compound, symmetry, case, method, remark, result
RuCl4 adsorbed on Ru/Si-terminated CsCl-type RuSi(110) precovered with 16.5 Ru per nm², -, slab area 0.97 × 10⁻¹⁴ cm² per cell, rev-vdW-DF2, the program warned about an electronic state; an adsorbed state may be short-lived; it may split as it lands, Bader charge on the adsorbate (net) -1.20 e; ΔΦ (after minus before adsorption) -0.30 eV; top harmonic vibrational frequency of the adsorbed species 247 1/cm
the gas-phase dissociation Pt(OH)(hfac)⁺ → Pt(hfac)⁺ + OH, -, hfac: hexafluoroacetylacetonato, ωB97M-V//ωB97X-D3(BJ), not checked against measurements, ΔE of dissociation at 0 K 2.77 eV
hydroxyl-covered monoclinic ZrO2(-111) with a bridging OH density of 4.5 × 10¹⁴ cm⁻², -, "Cl atom (in Cl3Ti; bonded to Ti) of the adsorbed product of the step O-H* + TiCl4 → O-TiCl3* + HCl, adsorbed at a surface density of 0.75 × 10¹⁴ per cm²", r²SCAN ΔSCF on r²SCAN+rVV10 geometries, not checked against measurements; the product may have lower forms, "chemical shift ΔEb of the chlorine 2p3/2 binding energy relative to chlorine bonded to titanium in TiCl4 vapour -3.30 eV; initial-state contribution to the Cl 2p3/2 core-level shift relative to Cl bonded to Ti in gas-phase TiCl4 -2.24 eV; Cl 2p3/2 BE shift due to final-state effects, referenced to Cl bound to Ti in TiCl4 vapor -1.06 eV"
the gas-phase silylation ScCp2Cl + Si2H6 → Sc(SiH3)Cp2 + SiH3Cl, -, -, transition-state theory with Eckart tunneling on PW6B95-D3(BJ)//ωB97X-D3(BJ), not checked against measurements, log₁₀ of the second-order rate constant (cm³ molecule⁻¹ s⁻¹) in the infinite-pressure limit at 100 °C -28.3; log₁₀ of the second-order rate constant (cm³ molecule⁻¹ s⁻¹) in the infinite-pressure limit at 200 °C -25.7; log₁₀ of the second-order rate constant (cm³ molecule⁻¹ s⁻¹) in the infinite-pressure limit at 300 °C -24.0; log₁₀ of the second-order rate constant (cm³ molecule⁻¹ s⁻¹) in the infinite-pressure limit at 400 °C -22.8
diamond cubic Si, -, "Ge_{Si}–N_{i} center, N↑ − N↓ equivalent to 0 μB at q = +1 and 1 μB at q = 0", r²SCAN, "such barriers missed their lab check, and real ones can be far lower", "ΔEb for hole capture, q = 0 (classical, from potential energy curves along the configuration coordinate) 0.03 eV; ΔEb for h⁺ capture (Marcus), initial charge state 0 0.03 eV"
Ir, Fm-3m, "adsorbed atomic H on the (111) surface, unreconstructed, with the B step (close-packed, with a triangular microfacet), on the vicinal (332) surface with terraces 12.5 Å wide, one H per 8.1 Å of step, with H in the terrace's middle, bonded to 2 Ir of the terrace", GGA-PBEsol, -, height relative to the unrelaxed terrace 1.12 Å; minimum H-Ir distance 1.80 Å
ordered GeSe0.25S0.75, #2, "Bi_{Se}, chemically ordered alloy", HSE06, "spin-orbit coupling matters here, and is left out; a charge may not be stable; not checked against measurements", donor level (+/0) above Ev 0.34 eV; donor level (+/0) below Ec 1.30 eV; acceptor level (0/-) above Ev 0.55 eV; acceptor level (0/-) below Ec 1.09 eV
monoclinic HfO2, -, "C_{O}–V_{O} center, first O site 4-coordinate by Hf, mean 2.20 Å, second O site 3-coordinate by Hf, mean 2.08 Å, spin-only moments 0 μB (charge 0) and 1 μB (charge -1)", HSE06, -, "mass-weighted lattice relaxation ΔQ between the 0 and -1 charge states 3.34 amu^½ Å; max. atomic displacement, 0/-1 0.16 Å"
amorphous In-Ga oxide (In:Ga = 1:5), -, "O atom (bonded to 3 Ga; 2.07 Å from the defect) at an O vacancy holding two H (charge +2; as one H on metal and a hydroxyl; the missing O was bonded to 3 Ga; nearest metals Ga at 1.9 Å, Ga at 1.9 Å, Ga at 3.1 Å, Ga at 3.8 Å and Ga at 3.9 Å)", LAK on r²SCAN geometries, such values missed their lab check; a learned potential made the glass, nuclear quadrupole coupling constant C_Q of ¹⁷O 2.44 MHz
shorted capacitor of tetragonal (P42/nmc) HfO2 (100) between RuAl(110) electrodes, -, "8 cation planes thick, clamped to the polar phase's lattice, pseudocubic indices, fourfold axis in the plane along the polar phase's long axis, CsCl-type RuAl strained to fit the film, abrupt single-domain model", r²SCAN+rVV10, not checked against measurements, min. principal electrode strain for lattice matching to the film (tensile > 0) 1.1 %; maximum in-plane principal strain applied to the electrode to match the film (positive for tension) 3.0 %
antipolar orthorhombic (Pbca) ZrO2 with Sn on 6.25% of the cation sites, -, "clamped to the polar phase's (111) plane at -2% biaxial strain, in its own lowest orientation, one quasi-random Zr30Sn2O64 cell", GGA-PBEsol, not checked against measurements, "energy difference from the polar Pca2_1 film, E − E_film(Pca2_1) -19.1 meV per formula unit"
"hydroxylated MgO(111), with 13.1 bridging OH per nm²", -, "recoil ejection of H from the surface, 0.91 nm² slab at 0 K, outermost H with 1 bond to substrate O, launched at 5.644 eV along the outward normal, single run", r²SCAN molecular dynamics, -, upward displacement of the H atom at 1.81 fs 0.53 Å; upward displacement of the H atom at 4.72 fs 1.04 Å; upward displacement of the H atom at 9.66 fs 1.56 Å; upward displacement of the H atom at 16.9 fs 2.08 Å
IrO2, #136, "silver diffusion by exchange with a vacancy, Ir-substitutional, in a pair with V_Ir, rich limits at Δμi = 0 or zero vacancy formation energy, whichever is reached first, without other compounds", optB86b-vdW on r²SCAN geometries, the same calculation in r2SCAN missed its lab check; a structure wasn't relaxed in its final electronic state; diffusion in real samples may be far faster, Q with thermal equilibrium vacancies (Ir-rich limit) 7.38 eV; Q with thermal equilibrium vacancies (O-rich limit) 4.55 eV
amorphous In-Zn mixed oxide with a molar In-to-Zn ratio of 5:1, -, "In atom (bonded to 5 O at 2.09 to 2.17 Å), defect-free, melt-quenched sample 7", LAK on r²SCAN geometries, "such values missed their lab check, which had only other elements; a learned potential made the glass", ¹¹⁵In quadrupolar coupling constant C_Q 210 MHz
a free-standing (0001) film of 7 cation layers cut from wurtzite (P63mc) AlN, -, "2×2 cell, with 3 × (OH⁻ added on the positive face and H⁺ added on the negative face), doped with 1 La for Al per 33 Å² cell, dopants in the middle layers", r²SCAN+rVV10, not checked against measurements, solution energy (taking up rock-salt LaN and giving off wurtzite AlN) 3.809 eV per La
single Sn atom adsorbed on monolayer WSe2, -, -, transition-state theory on r²SCAN+rVV10, this method missed its lab check on barriers, hopping rate per path in the easiest direction at 25 °C 710000 s⁻¹; hopping rate per path in the easiest direction at 100 °C 1e+07 s⁻¹; hopping rate per path in the easiest direction at 250 °C 2.1e+08 s⁻¹; hopping rate per path in the easiest direction at 400 °C 1.1e+09 s⁻¹
antipolar Pbca phase of ZrO2 with 6.25% cation-site Ta and 3.12% anion-site N substitution, -, "stress-free, Zr30Ta2O62N2 SQS supercell, one configuration", r²SCAN+rVV10, -, effective coordination number of oxygen 3.4; mean bond distance of O to its bonded neighbours 2.143 Å
amorphous Ga-Zn mixed oxide with a molar Ga-to-Zn ratio of 5:1, -, "O atom (bonded to 3 Ga; 3.57 Å from the defect) at an O vacancy (charge 0; the missing O was bonded to 1 Ga and 2 Zn; nearest metals Ga at 1.5 Å, Zn at 1.6 Å, Zn at 2.5 Å, Ga at 3.2 Å and Ga at 3.5 Å)", HSE06 on r²SCAN geometries, such values missed their lab check; a learned potential made the glass, nuclear quadrupole coupling constant C_Q of ¹⁷O 5.72 MHz
a-InGaZnO (In:Ga:Zn = 1:3:6), -, "Zn atom (bonded to 4 O; 3.13 Å from the defect) at an O vacancy holding one H (charge +1; as H on metal; the missing O was bonded to 2 Ga and 1 Zn; nearest metals Ga at 1.8 Å, Ga at 1.8 Å, Zn at 2.6 Å, Zn at 3.2 Å and Ga at 3.4 Å)", LAK on r²SCAN geometries, such values missed their lab check; a learned potential made the glass, zinc-67 quadrupolar coupling C_Q -27.7 MHz
cubic BN (F-43m) doped with O on 1.56% of the N sites (1.3×10²¹ cm⁻³), -, "periodically repeated neutral dopants, lattice constants fixed at the undoped r2SCAN values, no SOC", r²SCAN, not checked against measurements, "retained spectral weight (unfolded band, Fermi surface) 66 %; O band character at EF 6.4 %; host band weight on the substitution site before doping (at the Fermi surface) 0.6 %"
HfSiO4, #141, "La_{Hf}, N↑ − N↓ equivalent to 2 μB at q = +1 and 1 μB at q = 0", DD-r²SCAN, such values missed their lab check, "ΔE_rel at q = +1, initial geometry q = 0 0.97 eV; Huang–Rhys factor in charge state +1, starting from the geometry of charge state 0 27; ħω_eff, charge state q = +1, along the +1/0 configuration coordinate 28 meV; ΔE_rel at q = 0, initial geometry q = +1 1.77 eV; Huang–Rhys factor in charge state 0, starting from the geometry of charge state +1 50; ħω_eff, charge state q = 0, along the +1/0 configuration coordinate 31 meV"
W, #229, "solute Mn on the (110) surface, unreconstructed vicinal (5 4 -1) surface, steps along [1-11], terrace width 11.6 Å, one Mn per 8.2 Å of step length, Mn adatom at a terrace site", r²SCAN+rVV10 on rescaled PBEsol geometries, relaxed with another moment than this method's, local magnetic moment on Mn 3.9 μ_B
bare C54-phase TiSi2(001), -, "surface Ti atom (bonded to 8 Si, and to Cl of the adsorbate; 0.1 Å above the adsorbate-free surface's top heavy atom; one of 2 alike) beside reacted PCl3 (split into P (on Si and Ti) and 3 × Cl (on Ti)), adsorbed at a surface density of 0.64 × 10¹⁴ per cm²", r²SCAN on r²SCAN+rVV10 geometries, "the thin slab distorts; the surface is metastable, as it has a lower form; other products may be lower", "atoms-in-molecules (AIM) charge on Ti in the ground state 1.39 e; final-state Bader charge of Ti, including the core-hole charge 0.99 e; max–min spread in initial-state Ti 2p3/2 chemical shifts among like atoms 0.09 eV"
V_O defect in the vicinity of the interface between Al2O3 and the Ga-terminated (001) surface of GaAs, -, "4.7 Å into the amorphous Al2O3 from interface 2, the lower cation-terminated (001) face of GaAs against Al2O3, at a site bonded to 4 Al, Fermi level at the VBM of GaAs, against O2 molecules", r²SCAN, one site in one model; not checked against measurements, formation energy of the defect with charge q = +1 6.18 eV; formation energy of the defect with charge q = 0 6.93 eV